orthorhombic LaAcO2Te (Cmmm) was studied in r2SCAN meta-GGA, where its net magnetic moment μ equals 0.0 μB/atom.
Ba4O3(O2) (P4mm) was studied in DFT (PBEsol), where its net magnetic moment μ equals 0.0 μB/atom.